DFT results

BiOSe (space group #139)
functional: hybrid DFT (HSE06)
calculated smallest valence-to-conduction band separation at the same k-point: 1.28 eV
calculated energy gap including spin-orbit interaction: 0.86 eV
calculated Eg^dir (with SOC): 0.99 eV

RbPbP (space group #156)
functional: hybrid DFT (HSE06)
calculated smallest valence-to-conduction band separation at the same k-point: 0.99 eV
calculated energy gap including spin-orbit interaction: 0.75 eV
calculated Eg^dir (with SOC): 0.80 eV